Simulation summary

With RPBE, we obtain for NaLiSb2F12 (R-3m) (+1.6% biaxial strain in the (10-10) plane, other dimensions held) an electron effective mass of 1.17 m_e. With DFT (PBE), we obtain for NbLaPb2O6 (Pmm2) (-3% uniaxial strain along [001], other dimensions held) an electron effective mass of 0.41 m_e. With GLLB-SC, we obtain for Sn3SiO8 (Cmmm) an electron effective mass of 0.27 m_e. With PW91, we obtain for WZrLi2O6 (R3) (remark: doubtful) an electron effective mass of 1.41 m_e. With PW91, we obtain for TaNbV2O10 (Pm) (+1.12% shear strain between [010] and [100]) (remark: doubtful) an electron effective mass of 1.43 m_e. Calculations on NaInO2 (R-3m) (+2.4% biaxial strain in the (0001) plane, other dimensions held) with DFT (PBE) yield an electron effective mass of 0.25 m_e. Calculations on Pb5S2Se2Te (Amm2) with DFT (PBE) (remark: doubtful: the gap is so narrow that the bands may be inverted) yield an electron effective mass of 0.17 m_e. With AM05+U, we obtain for GaCuSSe (Cc) (-1.2% biaxial strain in the (100) plane) an electron effective mass of 0.13 m_e. Calculations on CdPbTe2 (P3m1) with DFT (PBEsol) yield an electron effective mass of 0.30 m_e. With DFT (PBEsol), we obtain for TiBi2SrO6 (R32) an electron effective mass of 0.84 m_e. Calculations on Hf2SrBaO6 (P4/mmm) with MS2 yield an electron effective mass of 0.47 m_e. Calculations on KNaCl2 (P-3m1) (+1.5% biaxial strain in the (0001) plane, other dimensions held) with DFT (PBEsol) yield an electron effective mass of 0.43 m_e.